First-principles data

amorphous SiO₂ with 4.1 OH/nm², reaction OH* + Si(nBu)(OH)3 → C4H11O3Si* + H2O (Si(nBu)(OH)3 = butyltrihydroxysilane), A = 1.45 nm², P = 10 Pa
functional: transition-state theory on r2SCAN+rVV10
remark: this method missed its lab check on sticking probabilities; one patch of a glass that a learned potential made; the adsorbed and transition states count from slightly different forms of the surface; the reference surface relaxed to a lower form; the slab has a lower form; with estimated vibrations
log10 of net reaction events per site per second at 150 °C, disregarding competing reactions: -1.4
log10 of net reaction events per site per second at 250 °C, disregarding competing reactions: -1.6
log10 of net reaction events per site per second at 350 °C, disregarding competing reactions: -1.8
log10 of net reaction events per site per second at 450 °C, disregarding competing reactions: -1.9